- rhombohedral Ba₂SI₂ [R3̄m]: r2SCAN+rVV10 mean electron effective mass 0.88 electron masses
- orthorhombic NaH₂F₃ [Pnma]: r2SCAN mean electron effective mass 0.62 electron masses